First-principles data

RPBE//rev-vdW-DF2 gives the reaction SiI2OH* → SiIOH* + I* on Si-terminated tetragonal WSi2(112) (remark: the saddle has no imaginary mode on a rigid slab) a transition-state energy relative to the adsorbed reactant of 0.02 eV.
DFT-r2SCAN gives the 30° Shockley partial in AlP in F-43m (Burgers vector 1/6⟨112⟩, line along ⟨110⟩, glide plane (111), core structure: glide set, with its core atoms paired along the line, dipole array with cores 19 Å apart) (remark: not checked against measurements) a lower end of the bond-angle range at the Al core of 87 °, a max. bond angle, Al dislocation core of 127 °, a min. ΔV_Voronoi/V_bulk, Al core of -4.9 % and a max[(V_Voronoi − V_bulk)/V_bulk] over atoms at the Al core of 8.0 %.
B2GP-PLYP-D3(BJ)//ωB97X-D3(BJ) predicts that the gas-phase dissociative ionization e⁻ + GaMe2(OPh) → GaMe(OPh) + CH3⁺ + 2 e⁻ (remark: not checked against measurements) has a thermochemical threshold at 0 K of 12.95 eV.
PW6B95-D3(BJ)//ωB97X-D3(BJ) predicts that a ligand-exchange intermediate for RhCl(PF₃)₂(g) + SiH₂Cl₂(g) → RhH(PF₃)₂(g) + SiHCl₃(g) (singlet, Rh–Cl not yet broken, Rh–H already formed, no other reacting bond present) (remark: not checked against measurements) has a H(298 K) − ΣH(free reactants, 298 K) of -89.0 kJ/mol.
r²SCAN on HSE06 geometries gives a complex of a Fe interstitial defect and a H interstitial defect in diamond cubic silicon in #227 (charge 0, spin 3/2, about Cs symmetry, nucleus: Fe with 9 Si at 2.39 to 2.88 Å, part of the defect and with the most spin) a ∫(ρ↑ − ρ↓) dV over the atom's Voronoi cell of 2.562 electrons.
DFT-PBEsol predicts that monoclinic (P21/c) ZrO2 with Ga on 6.25% of the cation sites and Ta on 6.25% of the cation sites (stress-free, one quasi-random Zr28Ga2Ta2O64 cell) (remark: not checked against measurements) has an energy difference from the polar Pca2_1 phase, E − E(Pca2_1) of -48.4 meV per formula unit.
harmonic transition-state theory on r²SCAN+rVV10//rev-vdW-DF2 predicts that the reaction SiClN(CH3)2* → N(CH3)2* + SiCl* on Si-terminated C54-TiSi2(111) (remark: the same calculation in rev-vdW-DF2 missed its lab check on barriers; a lower minimum than the products' lies just after the saddle) has a log10 of the backward rate constant in site⁻¹ s⁻¹ at 300 °C and unit coverages of 8.9.
DD-PBE0 on HSE06 geometries gives a complex of substitutional Cu on the Zn site and substitutional F on the O site in wurtzite zinc oxide (net charge +1, electron spin 1/2, roughly Cs local symmetry) a net unpaired spin on all copper atoms combined of 0.74 electrons, a net unpaired spin on all fluorine atoms combined of 0.00 electrons, a net unpaired spin on all oxygen atoms combined of 0.24 electrons and a net unpaired spin on all zinc atoms combined of 0.01 electrons.